| compound | system | functional | remark | result |
|---|---|---|---|---|
| the reaction CH3CH2OH* + F* → CH3CH2O* + HF* on Mo(110) | - | harmonic transition-state theory on rev-vdW-DF2 | this method missed its lab check on barriers | log10 of the backward rate constant in s⁻¹ (300 °C, per site at unit coverages) 9.1 |
| reaction Ru(C2H5)Cp(CO)2* → Ru(cyclo[CCHCHCHCH])(C2H5)(CO)2* + H* on Ru(0001) | - | harmonic transition-state theory on optB88-vdW//rev-vdW-DF2 | the same calculation in rev-vdW-DF2 missed its lab check on barriers; a ligand is bound by another atom than usual | log10 of the backward rate constant in s⁻¹ (300 °C, per site at unit coverages) -2.7 |
| reaction C2H2* → 2 CH* on Si-terminated tetragonal MoSi2(112) precovered with 7.3 Si per nm² | slab cell with a surface area of 1.24 nm² | harmonic transition-state theory on optB88-vdW//rev-vdW-DF2 | the same calculation in rev-vdW-DF2 missed its lab check on clean surfaces' barriers; the barrier may be too high, as the path starts above the reactants' lowest state; the surface itself rearranges; counts from the reactant's rearranged layer; the top may be too high, as its layer is in a higher form than the reactant's; the search may have missed a lower arrangement of the layer | log10 of the backward rate constant in s⁻¹ (300 °C, per site at unit coverages) -1.3; log10 of the reaction probability per collision from the gas (300 °C) -0.1 |